Simulation summary

- zinc blende gallium arsenide (space group F-43m), (Va_{As}–Va_{Ga}) defect complex, charge 0, atom: As with 3 Ga at 2.41 to 2.44 Å, 2.2 Å from the defect: PBEsol ΔSCF on r2SCAN geometries (remark: such values missed their lab check; one k-point can split like atoms by about 0.3 eV) As 3d core-level binding energy shift from the defect-free crystal -0.67 eV
- Al2O3/In0.5Ga0.5As(001) with the substrate ending in a cation plane, As atom (bonded to 2 Ga at 2.43 to 2.52 Å and 2 In at 2.64 to 2.66 Å; 4.0 Å from the defect's centre; 4.9 Å into the In0.5Ga0.5As from the interface) at an As vacancy (charge +1; 4.8 Å into the In0.5Ga0.5As from the interface) in a stack: r2SCAN ΔSCF on HSE06 geometries (remark: atoms' shifts narrowly missed their lab check; one small model of the interface; the alloy is an ordered stand-in) As 3d core-level shift relative to the same atom in the defect-free structure 0.42 eV